First-principles data

[r²SCAN+rVV10] thoreaulite (SnTa2O6): calculated smallest direct band-gap energy Eg,dir = 2.41 eV
[DFT-r2SCAN] tetragonal TiV2Mn2(107) surface [I4/mmm]: surface energy σ = 2.47 J/m²